DFT results

crystal; space group; theory; mean nearest-neighbour (NN) distance of gadolinium for a coordination number of 2 [Å]
La5GdPtMg2; Amm2; DFT (PBEsol); 3.316
orthorhombic LaGd5PtMg2; Amm2, No. 38; DFT (PBEsol); 3.122